Within r2SCAN meta-GGA, a neutral iridium vacancy defect in Ir3Si5 (iridium silicide) (P21/c, no. 14) (in the iridium-rich limit, 4e position at fractional coordinates 0.05, 0.25, 0.26) is found to have a unrelaxed formation energy of 5.20 eV.
Within r2SCAN meta-GGA, a neutral Ca vacancy in Ca4Al2Si2O11 (C2) (site 2a at 0 0 0, Ca-rich) is found to have a unrelaxed formation energy of 9.47 eV and a change of net moment of 2 μB.